Crystal, Symmetry, Case, Method, Result
In6P5As, C222, "+2.4% biaxial strain in the (001) plane, other dimensions held", GFN1-xTB (tight binding), "energy relative to the unstrained cell 12.79 meV/atom; mean in-plane stress, positive in tension 3.005 GPa"
ordered Mg0.75Zn0.25O, Cmmm, -, rigid-ion Morse (force field), volume 9 Å³ per atom